{"compound": "Mn7 Pd9", "space_group": "I4/mmm", "system": "+2.4% biaxial strain in the (110) plane", "method": "PBEsol", "remark": "not the ground state", "net spin moment [Bohr magnetons per atom]": 1.94}